compound & system & theory & remark & Cl 2p3/2 binding energy plus the adsorbate-free surface's work function, minus the 2p3/2 binding energy of Cl bonded to Ta in gaseous TaCl$_5$ at 2.32 Å from its heavy neighbor [eV] & initial-state part of the Cl 2p3/2 shift (relative to Cl bonded to Ta in gaseous TaCl5, 2.32 Å from its heavy neighbour, after adding the adsorbate-free surface's work function) [eV] & final-state (screening) part of the Cl 2p3/2 shift (relative to Cl bonded to Ta in gaseous TaCl5, 2.32 Å from its heavy neighbour, after adding the adsorbate-free surface's work function) [eV] \\
\hline
pristine NiAl(110) & Cl atom (bonded to Ta, and to Al of the surface; one of 4 alike) of intact adsorbed TaCl5, coverage 1.08 × 10¹⁴ cm⁻² & r2SCAN ΔSCF on r2SCAN+rVV10 geometries & not checked against measurements & -1.79 & 0.48 & -2.27 \\